Calculated properties

According to r2SCAN on HSE06 geometries, Sc on Hf's site next to Ta on Hf's site in HfO2 (Pca21) (charge +1, spin 1/2, about C1 symmetry) (remark: the electron may be partly the host's own) has a spin population summed over all Hf atoms of -0.03 electrons, a spin population summed over all O atoms of 1.04 electrons, a spin population summed over all Sc atoms of -0.01 electrons and a spin population summed over all Ta atoms of 0.00 electrons.

According to r2SCAN on HSE06 geometries, a Si dopant on a Hf site complexed with a N dopant on an O site in ordered Hf0.5Zr0.5O2 (#7) (polar orthorhombic phase, alternating Hf/Zr (001) layers, charge state 0, S = 1/2, O site coordinated by 2 Hf and 1 Zr (average distance 2.11 Å), approximately C1 symmetry) (remark: this charge is never the stable one) has a spin population summed over all Hf atoms of 0.00 electrons, a spin population summed over all N atoms of 0.83 electrons, a spin population summed over all O atoms of 0.19 electrons, a spin population summed over all Si atoms of -0.01 electrons and a spin population summed over all Zr atoms of -0.01 electrons.